DFT results

1. Bi4Sb2Se4S2Te3 in P-1, No. 2: B3LYP (remark: doubtful: it includes the strain energy of another functional's geometry) energy of mixing from Bi6Se4S2Te3 and Sb6Se4S2Te3 in the P-1 structure -0.893 meV/atom